First-principles data

formula  symmetry  system  lab value  functional  remark  result
FeB-type TiSi  Pnma  (100) surface, 9.8 Å film  -  LDA  doubtful: it includes the strain energy of another functional's geometry  surface energy 2.6 J/m2
cubic scandium nitride  -  H$_\text{i}^{0}$ defect, 32-atom simulation cell  -  RPBE  -  theoretical gap between filled and empty levels 0.000 eV
CoNiCu  P3m1  Li substituting for Cu, 11.1% Li  -  WC  -  density of states within about 0.4 eV of the Fermi level 1.038 states/eV per atom; spin polarisation near the Fermi level -62.80 %; net spin moment of the cell 19.2 μB; largest spin moment on one atom 1.601 μB
MnZnS2  P4/mmm  (110) surface, 9.8 Å film  -  LDA  -  work function 4.3 eV
tungsten disulfide  -  As$_\text{S}$ defect in a sheet, doped with 12.5% arsenic  -  GGA-PBE  -  height between the outermost atoms 3.377 Å; mean distance from the doped site to its 3 nearest neighbours 2.586 Å; change in area per atom 1.357 %
KO$_{3}$Cl  -  thin (010)-oriented layer, thickness of about 11 Å, with substitution of the outermost O by S  -  GGA-PBEsol  -  electron affinity 2.9 eV
O1-nickel dioxide  -  2D sheet, 1-layer-thick film  -  LDA  -  mean electron effective mass 1.04 m_e
BaSr4O5  Immm  -  -  GGA-PBEsol  -  volume 18 Å³/atom
Y$_{2}$InAlO$_{6}$  R3  -  -  SevenNet-0 (machine-learned potential)  -  formation energy -2.9 eV/atom
TiWC  P3m1  Hf$_\text{Ti}$ defect, substituted fraction x = 1/9  -  r²SCAN  -  substitution energy 0.3 eV
Al$_{4}$P$_{3}$As  R3m  Sb$_\text{As}$ defect, substituted fraction x = 1/4  -  HSE03  -  theoretical widest gap near the Fermi level 1.342 eV; theoretical gap between filled and empty levels 1.342 eV
Lu$_{2}$Sc$_{3}$N$_{5}$  Immm  -  -  PET-OMAD-S+D3(BJ) (machine-learned potential)  -  lowest optical phonon at the zone centre (negative if imaginary) 113.3 cm⁻¹
rock-salt thorium monoantimonide  -  (001) surface plane, film thickness 12.6 Å  -  MACE-MPA-0 (machine-learned potential)  -  surface energy 0.6 J/m2
hexagonal zinc telluride  P6$_{3}$mc  (11-20) surface plane, film thickness 4.3 Å  ZnTe (F-43m): surface energy = 0.56 J/m² ((110) face, fracture energy, fracture experiments)  PET-OMat-S (machine-learned potential)  -  surface energy 0.2 J/m2
TiMo  Cmmm  (100) surface plane, film thickness 6.3 Å  -  LDA  -  density of states within about 0.2 eV of the Fermi level 1.551 states/eV per atom
PtAuZn$_{2}$Ge$_{2}$  R3m  Ga$_\text{Ge}$ defect (next to 1 Au, 3 Pt and 6 Zn), substituted fraction x = 1/8  -  GGA-PBEsol  -  lattice constant a 4.222 Å; lattice constant c 20.85 Å; mean distance from the doped site to its 10 nearest neighbours 2.813 Å; change in volume per atom -0.130 %